| Crystal | Symmetry | Functional | Formation energy [eV per atom] |
|---|---|---|---|
| half-Heusler CoHfSb | - | r²SCAN | -0.69 |
| monoclinic Sn2Na2S3 | C2/m | HSE06+D3 | -0.82 |
| tetragonal BiNd2N | P4/nmm | r2SCAN+rVV10 | -1.43 |
| monoclinic Li4Ca3C5O15 | C2 | r²SCAN | -2.23 |
| trigonal GaScBr6 | P312 | r2SCAN+D4 | -1.40 |
| orthorhombic CrVP | Pnma | r²SCAN | -0.64 |
| tetragonal GaZnBO4 | I-4 | HSE | -2.08 |
| rhombohedral CuNiSrGe | R3m | GGA-PBEsol | -0.35 |